First-principles data

Si_Ga near the interface of the SiO2-capped polar faces of GaN, 3.3 Å deep in GaN from interface 1, the Ga-polar (0001) face of GaN in contact with SiO2, 4-fold N coordinated; HISS (remark: one site in one model; one charge is only metastable; the same calculation in HSE06 missed its lab check); ε(0/-1) − E_VBM, GaN: 4.17 eV